First-principles data

gate stack of 2 nm HfO2 on 1.4 nm SiO2 with isolated Sn dopants in the HfO2 by PBEsol => equivalent oxide thickness 1.85 nm